CaBiO2I (space group Cmcm) by r2SCANh -> theoretical least direct gap 4.26 eV, density 6.27 g/cm³, energy above competing phases -92 meV/atom
Y-Ni-Zn compound YNi2Zn7 (space group P6/mmm) by r2SCAN -> magnetic moment 0.00 μB per atom
GdBi (space group Fm-3m) by r2SCAN+rVV10 -> magnetic moment 0.00 μB per atom
Cu2ZnGa2S5 (space group C2221), no spin by r2SCAN -> density 4.35 g/cm³, cohesive energy 3.74 eV/atom
lithium iron chromium oxide (LiFeCr2O7) (space group C2) by r2SCAN+U -> theoretical band gap 0.42 eV
Fe(OH)Cl (space group Pc) by r2SCAN+rVV10 -> theoretical band gap 1.15 eV
Bi2CdFeO6 (space group R3) by r2SCAN -> magnetisation μ0M in r2SCAN 0.00 T
cesium zirconium chloride (Cs3Zr2Cl9) (space group R-3) by r2SCAN+rVV10 (remark: the magnetic order is undecided) -> magnetic moment 0.07 μB per atom
Ta2WMoC3 (space group P3m1) by PBE -> density 13.62 g/cm³, energy above competing phases 79 meV/atom, cohesive energy 8.11 eV/atom, states at Fermi level 0.51 per eV per atom
Mn2RuP2 (space group P42/nmc) by r2SCAN -> largest atomic moment 2.87 μB, magnetisation 1.04 T, size of the spin polarisation at Fermi level 49 %, lead of parallel spins over the best other order 48 meV per magnetic atom
Tl2Cu6Te7 (space group Immm) by r2SCAN -> density 7.27 g/cm³, energy above competing phases 43 meV/atom, cohesive energy 3.00 eV/atom, states at Fermi level 0.32 per eV per atom
strontium rhodium tin arsenide (SrRh4SnAs2) (space group P4/mmm), NM calculation by r2SCAN -> density 8.51 g/cm³, cohesive energy 4.77 eV/atom, states at Fermi level 0.29 per eV per atom
rubidium iron fluoride (RbFeF3) (space group Cmmm) by PBEsol+U+V (U and V by linear response) -> largest moment of an atom by PBEsol+U+V 3.45 μB
ZnS2O7 (zinc pyrosulfate) (space group P21) by r2SCAN -> magnetic moment 0.00 μB per atom
strontium cobalt iron oxide (Sr4Co2Fe2O11) (space group Immm) by r2SCAN -> magnetic moment 0.00 μB per atom
KAgCrO4 (space group Cmcm), no spin by r2SCAN+U -> volume 15.3 Å³ per atom
thallium platinum fluoride (TlPtF3) (space group Pm-3m) by r2SCAN -> magnetic moment 0.00 μB per atom
alpha-diboron trioxide by HSE06 -> theoretical band gap 8.39 eV; vs experimental value: band gap 9.0 eV (α, hexagonal)
Gd-Al compound GdAl4 (space group I4/mmm) by r2SCAN -> volume 20.0 Å³ per atom
ThOF2 (thorium oxide difluoride) (space group P63/mmc) by HSE06 -> formation energy -4.17 eV per atom; vs experimental value: ThOF2 (phase not stated): formation enthalpy -1665.2 kJ/mol (298 K)
barium zinc bismuth phosphide (BaZn2BiP) (space group Pnma) by HSE06 -> theoretical band gap 0.14 eV
Hf-V-Mo compound HfVMo (space group Imma) by r2SCAN -> shear modulus 53 GPa, Young's modulus 144 GPa
MgZr(PO4)2·4H2O (space group P-1) by r2SCAN -> electronic permittivity by r2SCAN 2.69
strontium cadmium germanide (SrCd2Ge2) (space group I4/mmm) by PBE -> magnetic moment 0.00 μB per atom
La2HfN2Te2 (space group I4/mmm) by r2SCAN+rVV10 -> density 7.86 g/cm³, cohesive energy 6.12 eV/atom
Au2O3 (space group Fdd2) by HSE06 -> theoretical least direct gap 2.90 eV, theoretical band gap with spin-orbit coupling 2.59 eV, density 11.04 g/cm³, energy above competing phases 81 meV/atom; vs experimental value: density 11.33 g/cm³
Mn-Ga-Sn compound Mn5Ga2Sn (space group Imm2) by r2SCAN+rVV10 -> theoretical band gap 0.00 eV
RbIrF6 (space group R-3) by r2SCAN (remark: the magnetic order is undecided) -> largest atomic moment 0.91 μB, magnetisation 0.00 T, lead of parallel spins over the best other order 0.0 meV per magnetic atom
LiAg2PS4 (space group I222) by r2SCAN+rVV10 -> formation energy -0.51 eV per atom
scandium chromium telluride (ScCrTe6) (space group R-3) by r2SCAN -> formation energy -0.43 eV per atom
ThPt5Si (space group R-3m) by r2SCAN -> volume 17.5 Å³ per atom
Cs2KScF6 (space group Fm-3m) by r2SCAN0 -> theoretical band gap 10.51 eV